Simulation summary

[r2SCAN+rVV10] LiAgS in C2/m: volume = 17.3 Å³/atom
[DFT-r2SCAN] tetragonal Fe₄Pt₂Y in P4₂/mnm: volume = 16.0 Å³/atom
[DFT-r2SCAN] LaGdPtTe3 in Cmcm: volume = 28.7 Å³/atom
[DFT-r2SCAN] orthorhombic CsCuNaSb in Pbcm: volume = 32.4 Å³/atom
[DFT-r2SCAN] cubic AlFe₂Te₄ in Fd3̄m: volume = 26.6 Å³/atom
[DFT-r2SCAN] tetragonal Cs₃Pb₂RhTl₂ in P4/mmm: volume = 48.3 Å³/atom
[DFT-r2SCAN] rhombohedral Ba₂GaO₆Ta in R3̄m: volume = 13.2 Å³/atom
[r2SCAN+U] orthorhombic F₆FrMn in Pbca: volume = 17.8 Å³/atom
[DFT-r2SCAN] monoclinic ILa₂Ni₂ in P2/m, non-spin-polarized: volume = 26.6 Å³/atom
[r2SCAN+rVV10] rhombohedral AgBiCl₆ in R3̄: volume = 25.7 Å³/atom
[DFT-r2SCAN] cubic Co₂MnSe₄ in Fd3̄m: volume = 18.8 Å³/atom
[r2SCAN+rVV10] TiPtAs in P-62m: volume = 15.8 Å³/atom
[DFT-r2SCAN] tetragonal B₂CoHNb₂ in P4/mbm, non-spin-polarized: volume = 9.5 Å³/atom
[DFT-HSE06] LaInTe2 in R-3m: volume = 37.5 Å³/atom
[DFT-r2SCAN] monoclinic C₂NV₄ in C2/m, non-spin-polarized: volume = 9.8 Å³/atom
[DFT-r2SCAN] half-Heusler NbFeBi in F-43m: volume = 18.4 Å³/atom